the reaction CH3N(C)CH2CN(CH3)CH3* → CH3N(C)CH2CN(CH2)CH3* + H* on Ni(111) / r²SCAN+rVV10//rev-vdW-DF2 (remark: the same calculation in rev-vdW-DF2 missed its lab check) / reaction barrier measured from the adsorbed reactant 0.84 eV
ZrO2 with the tetragonal P42/nmc structure, lattice-matched to the polar phase's (001) plane under -2% biaxial strain, in its own preferred orientation by energy / r²SCAN+rVV10 / Zr effective coordination number 6.9 / average bond length of Zr 2.149 Å / O effective coordination number 3.4 / average bond length of O 2.149 Å